DFT results

## a-InGaZnO$_4$ (cooling rate 3 K/ps), Ga atom (bonded to 5 O at 1.89 to 2.02 Å), undefected host, quenched structure no. 8
HSE06 on r2SCAN geometries results
remark: such values missed their lab check; a learned potential made the glass
⁷¹Ga quadrupolar coupling constant C_Q: 12.3 MHz